DFT results

- As1 H1 Mg1 Zn1 [R-3m, #166]: MACE-MPA-0 (machine-learned potential) (remark: without LO-TO splitting) highest optical phonon frequency at Γ 1462 cm⁻¹
- chalcopyrite-type CuPN₂, -0.8% (100) biaxial strain: QSGW calculated lowest direct bandgap 4.275 eV
- Cr4 Fe1 Ir4 [Imm2, #44]: LDA (VWN) (remark: doubtful: the average over energy may be far from the value at the Fermi level itself, and can even change the other way) D(E) averaged from about 0.2 eV below to about 0.2 eV above EF 1.220 states/eV per atom
- As2 B1 In1 [Cm, #8]: DFT (r2SCAN) D(E) averaged from about 0.4 eV below to about 0.4 eV above EF 0.089 states/eV per atom
- Au1 Sn1 [P6/mmm, #191]: vdW-DF-cx calculated E_gap 0.00 eV; vs expt.: Au1 Sn1 (B8_1, P63/mmc): band gap 0 eV (a metal, no gap)
- zinc aluminate spinel, +3.6% (111) biaxial strain: GLLB-SC harmonic mean of the directional hole effective masses 1.033 m_e
- Cd1 Hg2 S5 Zn2 [R3m, #160]: DFT (r2SCAN) harmonic mean of the directional hole effective masses 0.303 m_e
- Cd5HgS3Te3 [Cm], +1.6% biaxial strain in the (001) plane: DFT (LDA) (remark: doubtful: the gap is so narrow that the bands may be crossed or inverted) calculated E_gap 0.12 eV